Computed values

anti-NiAs-type RhB by r2SCAN + SOC (remark: The undoped crystal's own electrons and holes change the coefficient by 10 μV/K or more up to 10²¹ per cm³ at 300 K, up to 10²¹ at 600 K and up to 10²¹ at 900 K, and the second set's often at heavier doping and lower temperature too. Those values hang on the overlap, and on giving electrons and holes the same relaxation time. r2SCAN can close a real gap. HSE06 gives these bands no gap) => intrinsic S_aa(300 K) 1 uV/K, intrinsic S_aa(600 K) 3 uV/K, intrinsic S_aa(900 K) 5 uV/K, intrinsic c-axis thermopower at room temperature -2 uV/K, intrinsic c-axis thermopower at 600 K -4 uV/K, intrinsic c-axis thermopower at 900 K -7 uV/K